Calculated properties

bare GaAs(110), etch step *GaCl2 + HCl(g) → *GaCl2-Cl + H (on 1 As), where Cl is shared with Ga (HCl splitting its H-Cl bond; once the site has reacted with 2 HCl), 1.35 nm² cell by rev-vdW-DF2//r²SCAN+rVV10 (remark: not checked against measurements) => reactant adsorption energy (negative if bound) -0.37 eV, energy of reaction (infinitely separated reactants to product) -0.76 eV
alpha-Al2O3 [R-3c, No. 167], complex of carbon substituting for aluminum and zinc substituting for aluminum, charge +2, spin 1, about C1 symmetry, nucleus: O with 4 Al at 1.88 to 2.05 Å, 4.48 Å from the atom with the most spin by DD-PBE0 on HSE06 geometries (remark: the sign means little, as η is near 1) => e²qQ/h for ¹⁷O -0.94 MHz
amorphous In-Zn-O with In:Zn = 1:3, O atom (bonded to 1 In and 3 Zn at 1.93 to 2.25 Å), sample 7, generated by quenching, no defect introduced by LAK on r²SCAN geometries (remark: such values missed their lab check; a learned potential made the glass) => ¹⁷O quadrupolar coupling constant C_Q 0.59 MHz
SiO2(101) (α-cristobalite, single SiOH: 4.9 nm⁻²), Cl atom (in ClOV; bonded to V) of the adsorbed product of the step O-VOCl2* + H → O-VOCl* + HCl (earlier: VOCl3 binds at O-H and loses Cl as HCl), adsorbate coverage of 0.61 per nm² by r²SCAN ΔSCF on r²SCAN+rVV10 geometries (remark: its lab check passed, but had no case like this; the product may have lower forms) => Cl 2p3/2 BE (vs. E_vac of the adsorbate-free surface, one-point calibration to experiment) 204.45 eV
a Ge dangling bond (backed by two Ge and one Si) near the interface of SiO2 on relaxed Si0.25Ge0.75(001), 0.5 Å into the Si0.25Ge0.75 from interface 2, total charge 0, reaction: Ge-H + H2O → Ge-OH + H2 by r2SCAN (remark: one path at one site in one model; the products have a lower arrangement; not checked against measurements) => reverse barrier 1.05 eV, reaction energy ΔEr (EFS − EIS) 1.03 eV
near-interface V_In at the cation-terminated In0.5Ga0.5As(001)/Al2O3 interface, cation-terminated In0.5Ga0.5As(001)/Al2O3, lower face, interface 2, 0.3 Å inside the In0.5Ga0.5As, 2 As + 3 O site coordination by HSE06 (remark: one site in one model; one charge is only metastable; the defect moves or rebonds away from this site; includes a wider rearrangement of the stack; not converged with the cell's size; this method missed its lab check; includes rebonding) => ε_vert(+2→+1) − E_VBM(In0.5Ga0.5As) 0.24 eV, relaxation energy after the vertical transition from charge +2 to +1 0.90 eV, ΔQ between the relaxed geometries of charge states +2 and +1 14.0 amu^½ Å
reaction Si3H8* → SiH3SiHSiH3* + H* on Si-terminated IrSi(011) (axes b < a < c) precovered with 2.5 CH2CHCH2 per nm², A = 1.57 nm² by r²SCAN+rVV10//rev-vdW-DF2 (remark: the same calculation in rev-vdW-DF2 missed its lab check on clean surfaces' barriers; the layer rearranges into a higher form than its reference, and a lower one may exist; an adsorbate has partly split) => reverse barrier height, Eb,rev, from products at infinite separation on the surface 2.51 eV
O2_ads → 2 O_ads on Ir(111) (preadsorbed Cp, 1.9 nm⁻²), A = 1.61 nm² by optB88-vdW//rev-vdW-DF2 (remark: the same calculation in rev-vdW-DF2 missed its lab check on clean surfaces' barriers; the layer has a lower arrangement that the search missed; the clean surface's cell may differ in width) => change in apparent activation energy relative to the clean surface, both measured from the gas phase -0.19 eV
amorphous In-Ga-Zn oxide (In:Ga:Zn = 2:3:1), O atom (bonded to 3 In and 1 Zn; 3.19 Å from the defect) at an O vacancy (charge 0; the missing O was bonded to 2 In and 2 Ga; nearest metals Ga at 1.7 Å, In at 1.9 Å, Ga at 2.6 Å, In at 2.7 Å and Ga at 3.6 Å) by HSE06 on r²SCAN geometries (remark: such values missed their lab check; a learned potential made the glass) => ¹⁷O quadrupolar coupling constant C_Q -2.50 MHz
oxygen interstitial (O_i) in a-In-Ga-Zn-O with In:Ga:Zn = 1:2:1, at a site where it rests at charge 0 as a peroxide ion, with O bonded to In at 2.11 Å, Zn at 2.11 Å, and O bonded to Ga at 1.85 Å, In at 2.32 Å by r2SCAN (remark: a learned potential made the glass; not checked against measurements, and a related check on crystals missed; a single hole may be bound too weakly; one site in one model) => correlation energy U 0.04 eV
β-Ga2O3 [C2/m, No. 12], zinc substituting for gallium, Ga site with O coordination number 4 and average bond distance 1.84 Å, supercell moment 2 μB for charge +1, 1 μB for charge 0, metastable atomic arrangement for charge 0 by r²SCAN + one-dimensional multiphonon theory with HSE06 coupling (remark: one charge would lose its carrier to a band; the host also self-traps holes; from an extrapolated curve; such values missed their lab check badly, and real capture can be far faster) => σp (direct multiphonon, 300 K, q = 0) 3.6e-18 cm²
P-4m2 InAlP2 doped with 6.8×10^20 cm^-3 O on P sites (3.12% substitution), non-SOC calculation, ordered alloy host at its undoped r2SCAN lattice constants, periodic neutral impurity array by TASK on r²SCAN geometries (remark: not checked against measurements; other states lie between the host-like edges; the band edge that is followed isn't the host's outermost in this method) => calculated bandgap shift upon doping, measured between the host-like band edges 0.141 eV
initially bare β-Si3N4(10-10), after adsorbing 3.0 HBr per nm², removal of one surface atom as NH3(g), 1.32 nm² cell by RPBE//r²SCAN+rVV10 (remark: not checked against measurements; a rebuilt layer, which a real surface needn't reach; an upper bound) => removal energy of the most easily removed site found, with surface species providing any ligands 7.84 eV
amorphous LaAlO3 network, reaction La-O + HBr → La-Br + H-O of one molecule with one La-O bond, one 2.67 Å bond taken as typical, La (attacked, 7 O neighbours) and O (leaving, 1 Al and 3 La neighbours at 100°, 102° and 103° to the bond), once reacted by r²SCAN+rVV10 (remark: a learned potential made the glass; other bonds change too; the molecule falls apart with no barrier) => d(La–O) between the attacked and leaving atoms 3.43 Å, La···Br separation of the attacked centre and the guest molecule's Br 3.12 Å, distance between the attacking molecule's bromine and the transferring hydrogen 4.15 Å, r(leaving O···transferred H) 1.01 Å
wurtzite AlN, complex of gallium substituting for aluminum and a nitrogen monovacancy, charge 0, spin 1/2, about C1 symmetry, nucleus: Ga with 3 N at 1.97 to 2.00 Å, part of the defect and with the most spin by PBEsol on HSE06 geometries (remark: the sign means little, as η is near 1) => ⁶⁹Ga quadrupole coupling constant 8.33 MHz
shorted capacitor of polar (Pca21) Hf0.5Zr0.5O2 (001) on Ti-ended TiN(111) and under Ta-ended TaN(111), 8 cation planes thick, ordered alloy, rock-salt TiN and rock-salt TaN strained to fit the film, abrupt single-domain model, polarization counted from cubic fluorite, polarized away from the top interface by RPBE on r²SCAN+rVV10 geometries (remark: not checked against measurements; an electrode reconstructed; the film became distorted at an interface) => electric field across the film thickness (negative when opposing the polarisation) -3.4 MV/cm